DFT results

With transition-state theory on ωB97M-V//r2SCAN+rVV10, we obtain for the reaction [CH3O3S]* + Mo(CO)6 → [CH3O3S]Mo(CO)5* + CO at a full inhibitor layer of methanesulfonic acid (bound by MeSO3H + NH2* → CH3SO3* + NH3; 3.4 per nm²), less one molecule per cell, on amorphous Si3N4 with 4.3 NH2 and 4.3 NH per nm² (1.16 nm² cell, gas at 10 Pa) (remark: not checked against measurements; its edge-sharing tetrahedra may be unusually reactive; one patch of a glass that a learned potential made; the slab has a lower form; with estimated vibrations) a log10 of the net rate per site in s⁻¹, ignoring competing reactions (150 °C) of -10.1, a log10 of the net rate per site in s⁻¹, ignoring competing reactions (250 °C) of -8.1 and a log10 of the net rate per site in s⁻¹, ignoring competing reactions (350 °C) of -6.7.
Calculations on the reaction O-[C3H9Si]* + MoO2Cl2 → O-MoOCl2(O[C3H9Si])* at a full inhibitor layer of (diethylamino)trimethylsilane (bound by SiMe3(NEt2) + H* → SiC3H9* + C4H11N; 2.8 per nm²) on a-SiO2 with an OH site density of 4.1 sites/nm² (cell footprint 1.45 nm², gas pressure set to 10 Pa) with transition-state theory on optB88-vdW//r2SCAN+rVV10 (remark: not checked against measurements; one patch of a glass that a learned potential made; the product can fall back, so it assumes a further step that takes 1 s; the slab has a lower form; with estimated vibrations) yield a log10 of the net rate per site in s⁻¹, ignoring competing reactions (250 °C) of -12.3, a log10 of the net rate per site in s⁻¹, ignoring competing reactions (400 °C) of -12.8 and a log10 of the net rate per site in s⁻¹, ignoring competing reactions (550 °C) of -13.1.
With transition-state theory on optB88-vdW//r2SCAN+rVV10, we obtain for the reaction MoCl5 → MoCl4* + Cl* at a full inhibitor layer of butylphosphonic acid (bound by BuPO3H2 + OH* → PC4H10O3* + H2O; 1.4 per nm²), less one molecule per cell, on amorphous WO3 with 4.1 OH per nm² (a model of tungsten's native oxide) (1.46 nm² cell, gas at 10 Pa) (remark: not checked against measurements; an unconfirmed saddle; one patch of a glass that a learned potential made; the product can fall back, so it assumes a further step that takes 1 s; with estimated vibrations) a log10 of the net rate per site in s⁻¹, ignoring competing reactions (250 °C) of -4.0, a log10 of the net rate per site in s⁻¹, ignoring competing reactions (400 °C) of -6.1 and a log10 of the net rate per site in s⁻¹, ignoring competing reactions (550 °C) of -7.4.
Calculations on the reaction O-H* + Si3H8 → O-SiH(SiH3)2* + H2 on amorphous Si2N2O substrate exposing 1.7 NH2, 3.4 OH and 3.4 NH sites per square nanometer (cell footprint 1.18 nm², gas pressure set to 10 Pa) with transition-state theory on HSE06-D3(BJ)//r2SCAN+rVV10 (remark: r2SCAN+rVV10 missed its lab check on sticking probabilities; its edge-sharing tetrahedra may be unusually reactive; one patch of a glass that a learned potential made; the slab has a lower form) yield a log10 of the net rate per site in s⁻¹, ignoring competing reactions (150 °C) of -8.9, a log10 of the net rate per site in s⁻¹, ignoring competing reactions (250 °C) of -7.3, a log10 of the net rate per site in s⁻¹, ignoring competing reactions (350 °C) of -6.3 and a log10 of the net rate per site in s⁻¹, ignoring competing reactions (450 °C) of -5.4.
With transition-state theory on optB88-vdW//r2SCAN+rVV10, we obtain for the reaction [C4H11O3P]* + Ru(tmm)(CO)3 → [C4H11O3P]Ru(tmm)(CO)2* + CO (Ru(tmm)(CO)3 = tricarbonyl(trimethylenemethane)ruthenium) at a full inhibitor layer of butylphosphonic acid (bound by BuPO3H2 → PC4H10O3* + ½ H2; 5.7 per nm²), less one molecule per cell, on bare Ru(0001) (1.57 nm² cell, gas at 10 Pa) (remark: not checked against measurements; from a constrained structure, not a true saddle; the final products' energy is unknown; the reference layer relaxed to a lower form; with estimated vibrations) a log10 of the net rate per site in s⁻¹, ignoring competing reactions (150 °C) of -42.0, a log10 of the net rate per site in s⁻¹, ignoring competing reactions (250 °C) of -34.2 and a log10 of the net rate per site in s⁻¹, ignoring competing reactions (350 °C) of -28.9.
With transition-state theory on optB88-vdW//r2SCAN+rVV10, we obtain for the reaction C5H7O2* + H2O → Hacac + OH* at a full inhibitor layer of acetylacetone (enol) (bound by Hacac + OH* → C5H7O2* + H2O; 2.0 per nm²) on a-TiO2 with an OH site density of 4.1 sites/nm² (cell footprint 1.46 nm², gas pressure set to 10 Pa) (remark: r2SCAN+rVV10 missed its lab check on layers' densities and losses; one patch of a glass that a learned potential made; the loss may only thin the layer) a log10 of the net rate per site in s⁻¹, ignoring competing reactions (150 °C) of -3.0, a log10 of the net rate per site in s⁻¹, ignoring competing reactions (250 °C) of -1.1, a log10 of the net rate per site in s⁻¹, ignoring competing reactions (350 °C) of 0.0 and a log10 of the net rate per site in s⁻¹, ignoring competing reactions (450 °C) of 0.4.
With transition-state theory on HSE06-D3(BJ)//r2SCAN+rVV10, we obtain for the reaction butanal → butanal* (bound by its C and its O) on a-MoO3 surface (4.1 OH nm⁻²) representing the native oxide of molybdenum (cell footprint 1.46 nm², gas pressure set to 10 Pa) (remark: r2SCAN+rVV10 missed its lab check on sticking probabilities; a lower path may exist; one patch of a glass that a learned potential made; the product can fall back, so it assumes a further step that takes 1 s; with estimated vibrations) a log10 of the net rate per site in s⁻¹, ignoring competing reactions (150 °C) of -7.8, a log10 of the net rate per site in s⁻¹, ignoring competing reactions (250 °C) of -9.1, a log10 of the net rate per site in s⁻¹, ignoring competing reactions (350 °C) of -10.0 and a log10 of the net rate per site in s⁻¹, ignoring competing reactions (450 °C) of -10.6.
Calculations on the reaction Ru(tmm)(CO)3 → C7H5O3Ru* + H* (by C-H scission; Ru(tmm)(CO)3 = tricarbonyl(trimethylenemethane)ruthenium) at a full inhibitor layer of aniline (bound by aniline → C6H6N* + ½ H2; 2.0 per nm²), less one molecule per cell, on Co(0001) (clean surface) (cell footprint 1.47 nm², gas pressure set to 10 Pa) with transition-state theory on rev-vdW-DF2//r2SCAN+rVV10 (remark: not checked against measurements; from a constrained structure, not a true saddle; other bonds change too; the inhibitors move aside, over an unknown barrier; the top may be a constrained point on the way into the layer; with estimated vibrations) yield a log10 of the net rate per site in s⁻¹, ignoring competing reactions (150 °C) of -3.6, a log10 of the net rate per site in s⁻¹, ignoring competing reactions (250 °C) of -3.3 and a log10 of the net rate per site in s⁻¹, ignoring competing reactions (350 °C) of -3.0.
With transition-state theory on rev-vdW-DF2//r2SCAN+rVV10, we obtain for the reaction O-H* + GaMe3 → O-GaMe2* + CH4 (GaMe3 = trimethylgallium) at a full inhibitor layer of aniline (bound by aniline + OH* → C6H6N* + H2O; 4.5 per nm²) on amorphous Al2O3 with 7.2 OH per nm² (1.11 nm² cell, gas at 10 Pa) (remark: not checked against measurements; one patch of a glass that a learned potential made; the slab has a lower form; with estimated vibrations) a log10 of the net rate per site in s⁻¹, ignoring competing reactions (150 °C) of -17.8, a log10 of the net rate per site in s⁻¹, ignoring competing reactions (250 °C) of -15.1 and a log10 of the net rate per site in s⁻¹, ignoring competing reactions (350 °C) of -13.2.
Calculations on the reaction Ru(tmm)(CO)3 → Ru(tmm)(CO)2* + CO* (Ru(tmm)(CO)3 = tricarbonyl(trimethylenemethane)ruthenium) at a full inhibitor layer of HCOOH (bound by HCOOH → CHO2* + ½ H2; 5.6 per nm²), less one molecule per cell, on TiN (100), bare (cell footprint 1.78 nm², gas pressure set to 10 Pa) with transition-state theory on optB88-vdW//r2SCAN+rVV10 (remark: not checked against measurements; from a constrained structure, not a true saddle; its electronic state is in doubt; the product can fall back, so it assumes a further step that takes 1 s; the top may be a constrained point on the way into the layer; with estimated vibrations) yield a log10 of the net rate per site in s⁻¹, ignoring competing reactions (150 °C) of -12.7, a log10 of the net rate per site in s⁻¹, ignoring competing reactions (250 °C) of -12.9 and a log10 of the net rate per site in s⁻¹, ignoring competing reactions (350 °C) of -13.0.
Calculations on the reaction Hf(NMe2)4 → Hf(NMe2)3* + NMe2* (Hf(NMe2)4 = tetrakis(dimethylamido)hafnium) at a full inhibitor layer of pyridine (bound by pyridine → C5H4N* + ½ H2; 4.7 per nm²) on W(110) (clean surface) (cell footprint 1.48 nm², gas pressure set to 10 Pa) with transition-state theory on rev-vdW-DF2//r2SCAN+rVV10 (remark: not checked against measurements; a higher saddle may lie on the way; an unconfirmed saddle; the inhibitors move aside, over an unknown barrier; the product can fall back, so it assumes a further step that takes 1 s; with estimated vibrations) yield a log10 of the net rate per site in s⁻¹, ignoring competing reactions (150 °C) of -40.4, a log10 of the net rate per site in s⁻¹, ignoring competing reactions (250 °C) of -34.9 and a log10 of the net rate per site in s⁻¹, ignoring competing reactions (350 °C) of -32.4.
Calculations on the reaction Ru(PhEt)(Et-chd) → Ru(PhEt)* + Et-chd (Ru(PhEt)(Et-chd) = (1-ethyl-1,4-cyclohexadiene)(ethylbenzene)ruthenium) on AlN(0001) with 3/4 ML NH2 and 1/4 ML NH3 on the top-layer Al atoms (cell footprint 1.00 nm², gas pressure set to 10 Pa) with transition-state theory on rev-vdW-DF2//r2SCAN+rVV10 (remark: this method missed its lab check on sticking probabilities; a lower path may exist; an upper limit; crowded by its periodic images; from a constrained structure, not a true saddle; the polar slab has an unscreened field; the product isn't quite the equation's; with estimated vibrations) yield a log10 of the net rate per site in s⁻¹, ignoring competing reactions (150 °C) of -21.5, a log10 of the net rate per site in s⁻¹, ignoring competing reactions (250 °C) of -18.1, a log10 of the net rate per site in s⁻¹, ignoring competing reactions (350 °C) of -15.8 and a log10 of the net rate per site in s⁻¹, ignoring competing reactions (450 °C) of -14.1.
With transition-state theory on optB88-vdW//r2SCAN+rVV10, we obtain for the reaction O-H* + Hf(NMe2)4 → O-Hf(NMe2)3* + HNMe2 (Hf(NMe2)4 = tetrakis(dimethylamido)hafnium) at a full inhibitor layer of (dimethylamino)trimethylsilane (bound by SiMe3(NMe2) + H* → SiC3H9* + C2H7N; 2.5 per nm²) on amorphous HfO2 with 6.7 OH per nm² (1.19 nm² cell, gas at 10 Pa) (remark: not checked against measurements; a surface atom is drawn up, over an unknown barrier; one patch of a glass that a learned potential made; the top may be a constrained point on the way into the layer; with estimated vibrations) a log10 of the net rate per site in s⁻¹, ignoring competing reactions (150 °C) of -10.2, a log10 of the net rate per site in s⁻¹, ignoring competing reactions (250 °C) of -9.3 and a log10 of the net rate per site in s⁻¹, ignoring competing reactions (350 °C) of -8.7.
With transition-state theory on optB88-vdW//r2SCAN+rVV10, we obtain for the reaction MoO2Cl2 → MoO2Cl* + Cl* at a full inhibitor layer of methanesulfonic acid (bound by MeSO3H → CH3SO3* + ½ H2; 5.9 per nm²), less one molecule per cell, on Mo(110) (clean surface) (cell footprint 1.54 nm², gas pressure set to 10 Pa) (remark: not checked against measurements; its electronic state is in doubt; the inhibitors move aside, over an unknown barrier; the product can fall back, so it assumes a further step that takes 1 s; the reference layer relaxed to a lower form; with estimated vibrations) a log10 of the net rate per site in s⁻¹, ignoring competing reactions (250 °C) of -7.8, a log10 of the net rate per site in s⁻¹, ignoring competing reactions (400 °C) of -9.3 and a log10 of the net rate per site in s⁻¹, ignoring competing reactions (550 °C) of -10.2.
Calculations on the reaction C3H9Si* + H2O → C3H10OSi + H* at a full inhibitor layer of (dimethylamino)trimethylsilane (bound by SiMe3(NMe2) + H* → SiC3H9* + C2H7N; 3.0 per nm²) on hydroxylated m-ZrO2(-111) slab carrying 4.5 bridging OH per nm² (cell footprint 1.33 nm², gas pressure set to 10 Pa) with transition-state theory on optB88-vdW//r2SCAN+rVV10 (remark: r2SCAN+rVV10 missed its lab check on layers' densities and losses; a lower path may exist; with estimated vibrations) yield a log10 of the net rate per site in s⁻¹, ignoring competing reactions (150 °C) of -6.0, a log10 of the net rate per site in s⁻¹, ignoring competing reactions (250 °C) of -4.9, a log10 of the net rate per site in s⁻¹, ignoring competing reactions (350 °C) of -4.1 and a log10 of the net rate per site in s⁻¹, ignoring competing reactions (450 °C) of -3.5.
With transition-state theory on optB88-vdW//r2SCAN+rVV10, we obtain for the reaction [C6H6N]* + Hf(OiPr)4 → OiPr* + [C6H6N]Hf(OiPr)3 (Hf(OiPr)4 = tetraisopropoxohafnium) at a full inhibitor layer of aniline (bound by aniline → C6H6N* + ½ H2; 5.4 per nm²), less one molecule per cell, on Cu(111) (clean surface) (cell footprint 1.48 nm², gas pressure set to 10 Pa) (remark: not checked against measurements; a surface atom is drawn up, over an unknown barrier; an inhibitor lifts off the surface, over an unknown barrier; from a constrained structure, not a true saddle; the final products' energy is unknown; with estimated vibrations) a log10 of the net rate per site in s⁻¹, ignoring competing reactions (150 °C) of -21.9, a log10 of the net rate per site in s⁻¹, ignoring competing reactions (250 °C) of -18.5 and a log10 of the net rate per site in s⁻¹, ignoring competing reactions (350 °C) of -16.2.